First-principles data

## HgIn2Se2 (P-6m2), gap: HSE06, wavelength: 589, thickness: 500
r2SCAN with spin-orbit coupling, by independent particles and with the shift to HSE06's gap, where absorption reaches 1 per μm results
optical absorption edge (taken at α = 1 μm⁻¹, SOC included): 1.38 eV

## BaYAgTe3 (Cmcm), gap: HSE06, wavelength: 589, thickness: 500
r2SCAN with spin-orbit coupling, by independent particles and with the shift to HSE06's gap, where absorption reaches 1 per μm results
remark: by direct transitions alone, 0.72 eV above the indirect gap
optical absorption edge (taken at α = 1 μm⁻¹, SOC included): 1.85 eV

## HfZrO2Se2 (R3), gap: HSE06, wavelength: 589, thickness: 500
r2SCAN with spin-orbit coupling, by independent particles and with the shift to HSE06's gap, where absorption reaches 1 per μm results
remark: by direct transitions alone, 0.55 eV above the indirect gap
optical absorption edge (taken at α = 1 μm⁻¹, SOC included): 3.49 eV

## orthorhombic Bi2Se3 (Pnma), gap: G0W0, wavelength: 589, thickness: 500
r2SCAN with spin-orbit coupling, by independent particles and with the shift to G0W0's gap, where absorption reaches 1 per μm results
optical absorption edge (taken at α = 1 μm⁻¹, SOC included): 1.07 eV